| crystal | system | method | remark | result |
|---|---|---|---|---|
| Ruddlesden-Popper-type Sr₅Ti₄O₁₃ with 2 La and 2 Sc substituting for Sr and Ti, respectively, per 2 formula units | minimum-energy arrangement found, unstressed, space group P1̄, Ruddlesden-Popper parent axes a ≤ b | PBEsol | not checked against measurements | unit-cell dimension a 3.908 angstrom; b-axis lattice constant 3.917 angstrom; cell parameter along the c axis 36.186 angstrom; formula-unit volume 276.92 Å3; avg. ∠M–X–M (X = anion linking MX₆ octahedra) 166.0 °; greatest deviation of any interaxial angle from 90° 0.2 ° |
| the aqueous cleavage of the Si-O bond of Si(OSiH3)2(NH2)-OSiH3 (a cluster model of silicon oxynitride) by H3PO4 | 3 further explicit waters, etchant at 1 mol/L, associative path | LC-ωPBE-D3(BJ)/SMD//B3LYP-D4 | this method missed its lab check; no saddle was found, so a constrained structure stands in for it | G(TS2) − G(separated reactants) for Si–O bond breaking with H transfer at 25 °C 25.8 kJ mol⁻¹ |
| amorphous Ga-Zn-O with Ga:Zn = 1:2 | Zn atom (bonded to 4 O at 1.93 to 2.01 Å), quenched sample no. 6, free of defects | LAK on r²SCAN geometries | such values missed their lab check; a learned potential made the glass | C_Q (e²qQ/h) of ⁶⁷Zn 7.4 MHz |
| CH3 adsorbed on Ru/Si-terminated CsCl-type RuSi(110) precovered with 3.1 PF3 per nm² | 0.97 nm² cell | r²SCAN+rVV10//rev-vdW-DF2 | the same calculation in rev-vdW-DF2 missed its lab check on clean surfaces | adsorption energy E_ads (negative = bound) -1.68 eV; E_ads − E_ads(clean surface), positive if weaker 0.00 eV |
| hydroxylated α-Al₂O₃(0001) (5.1 terminal OH/nm², 5.1 bridging OH/nm²) | surface Al atom (bonded to 3 O, and to Cl of the adsorbate; 1.7 Å below the adsorbate-free surface's top heavy atom) beside reacted SiMe3Cl (split into C3H9Si (on O) and Cl (on Al)), surface coverage 0.73 nm⁻² | HSE06 ΔSCF on r²SCAN+rVV10 geometries | its lab check passed, but had no case like this; other products may be lower | ΔEB(Al 2p3/2) relative to the substrate line 0.33 eV |
| am-InGaZnO₄ | Zn atom (bonded to 4 O; 3.90 Å from the defect) at an O vacancy (charge +2; the missing O was bonded to 1 In and 2 Zn; nearest metals Zn at 2.0 Å, In at 2.2 Å, Zn at 2.4 Å, Ga at 2.7 Å and Ga at 2.7 Å) | r²SCAN | not checked against measurements; a learned potential made the glass; without the cell's charged background, about 0.2 eV higher per unit of positive charge; with the core hole its sign may differ | initial-state contribution to the Zn 1s binding energy shift from the average over Zn atoms in the defect-free film 0.03 eV; Zn 1s binding energy shift without final-state effects, relative to the same atom in the absence of the defect -0.03 eV |
| the reaction CH2CH(CH)O* + O* → CHCH(CH)O* + OH* on Ir(100) | - | r²SCAN+rVV10//rev-vdW-DF2 | not checked against measurements | ΔE of reaction with adsorbates at infinite separation -0.08 eV |
| TS2 for F⁻-mediated Si–N bond cleavage of SiF₃–N(SiH₃)₂ in water, a cluster model of Si₃N₄ | 6 further explicit waters, etchant at 1 mol/L, associative path; at this point: Si-O forms | B3LYP-D4/C-PCM | - | d(Si–N) for the bond to the leaving group 1.762 angstrom; absolute value of the imaginary frequency 72 cm^-1; internuclear distance of the nascent Si–O bond 2.742 angstrom; angle θ between the incipient bond and the bond to the leaving group (LG) 79 ° |
| scission of the Si-N bond of Si(NH₂)₂(OH)-NHSiH₃ (a Si3N4 model cluster) by OH⁻ in aqueous solution | 4 added explicit waters, c(etchant) = 1 mol/L, along the associative path | LC-ωPBE-D3(BJ)/SMD//B3LYP-D4 | this method missed its lab check; in ωB97M-V/SMD it lies below a neighboring minimum, so is no barrier from that side | Gibbs free energy of TS3 (H transfer) relative to the separated reactants at 25 °C 43.3 kJ mol⁻¹; relative Gibbs energy of TS4 (hydrogen transfer, 25 °C, separated reactants taken as zero) 39.6 kJ mol⁻¹; free energy of the fifth transition state (hydrogen transfer) with respect to the isolated reactants at 25 °C 24.8 kJ mol⁻¹ |
| cubic Dy₂O₃ | Br-on-O substitution (Br_O) | DD-RSH-CAM | - | shortest Br–Dy separation, defect charge +1 2.60 angstrom; Δr(Br) from the lattice site, q = +1 0.49 angstrom; shortest Br–Dy separation, defect charge 0 2.60 angstrom; Δr(Br) from the lattice site, q = 0 0.48 angstrom; shortest Br–Dy separation, defect charge -1 2.59 angstrom; Δr(Br) from the lattice site, q = -1 0.46 angstrom |
| clean (0001) surface of hexagonal La₂O₃ | F atom (bonded to 3 La of the surface; F-surface La 2.38 to 2.55 Å) of reacted NF3 (split into NO (with O from the slab, on La and O) and 3 × F (on La)), surface coverage 0.83 nm⁻² | r²SCAN ΔSCF on r²SCAN+rVV10 geometries | not checked against measurements; other products may be lower; a little less sure, as it converged slowly | F 1s binding energy shift relative to F bonded to N in gas-phase NF₃ -5.66 eV; screening contribution to the F 1s binding energy shift with respect to F bound to N in gaseous NF₃ -1.97 eV |
| substitutional Mg on the Mo site in freestanding 2H-MoSe₂ monolayer | - | HSE06 | not checked against measurements | formation energy for charge state q = 0, with μ_Mg from hexagonal close-packed Mg and μ_Mo from body-centered cubic Mo 3.33 eV |
| Co on Si's site near the interface of pseudomorphic Si0.75Ge0.25 on Si(001) | 2.1 Å into the Si0.75Ge0.25 from interface 1, at a site bonded to 4 Si | TASK | one site in one model; shallow levels aren't counted | most stable defect charge state with the Fermi energy at the valence-band maximum of Si₀.₇₅Ge₀.₂₅ 0.00 e; stable charge state at the CBM of Si₀.₇₅Ge₀.₂₅ -2 e |
| initially bare Pt(111), after adsorbing 5.0 Br per nm² | 0.80 nm² cell | rev-vdW-DF2//r²SCAN+rVV10 | r2SCAN+rVV10 missed its lab check on level shifts; r2SCAN+rVV10's magnetism here may be an artefact | shift in work function (ΔΦ) caused by the surface modification -0.90 eV |
| the gas-phase dissociation Mg(EtCp)(OH) → Mg(EtCp) + OH | - | r²SCAN-D4//ωB97X-D3(BJ) | not checked against measurements | BDE at 0 K 4.50 eV |
| Ru at the Σ5 (310)[001] symmetric tilt boundary in body-centred cubic W | substitutional at W site, 1.26 solute atoms/nm² | PBEsol with spin–orbit coupling + Landauer transport | the same calculation in r2SCAN missed its lab check on pure metals' clean boundaries; may not be converged | increase in resistance-area product over the clean boundary 0.020 fΩ m²; areal resistance 1.27 fΩ m²; mean reflection coefficient for electrons 50.5 %; Landauer–Büttiker conductance per unit area 0.3991 ×10¹⁵ S/m² |